Computed values

Within r2SCAN meta-GGA, Rh_Al in tetragonal CuAl₂ (No. 140) (remark: not checked against measurements) is found to have an E_f − E_f,min for Rh sites, Cu-rich limit bounded by zero native defect formation energy of 0.43 eV, an E_f − E_f,min for Rh sites, Al-rich limit bounded by zero native defect formation energy of 1.76 eV and a formation energy above that of the most favorable Rh site, for chemical potentials at the middle of their allowed range of 1.09 eV. Rh on Si's site in TiSi2 (Fddd) (with a the shortest axis and c the longest) was studied in r2SCAN meta-GGA (remark: not checked against measurements), where its E_f − E_f,min for Rh sites, Ti-rich limit bounded by zero native defect formation energy equals 0.00 eV, its E_f − E_f,min for Rh sites, Si-rich limit bounded by zero native defect formation energy equals 4.98 eV and its formation energy above that of the most favorable Rh site, for chemical potentials at the middle of their allowed range equals 2.24 eV.